Simulation summary

Crystal, System, Method, Remark, Result
pristine (101̄0) face of AlN, "ordered monolayer of the thiol C6H5F9S (R-SH → RS* + H*, R = 1H,1H,2H,2H-perfluorohexyl, H* on a surface anion), molecular coverage 3.24 nm⁻², 1 per periodic cell", optB88-vdW on rev-vdW-DF2 geometries, not checked against measurements, grafting energy per molecule from the vapour onto the ungrafted surface (favourable when negative) -3.80 eV
pristine (110) face of RuAl, "ordered monolayer of the phosphonic acid C11H23O3P (R-PO(OH)2 → RPO3H* + ½ H2, R = undec-10-enyl), molecular coverage 3.19 nm⁻², 2 per periodic cell", rev-vdW-DF2, not checked against measurements; r2SCAN+rVV10's magnetism here may be an artefact, "grafting energy per molecule from the vapour onto the ungrafted surface (favourable when negative) -2.79 eV; ΔE_rxn per unit area (vs uncoated surface + gas, negative if exothermic) -8.9 eV/nm²; Φ_bare 4.97 eV"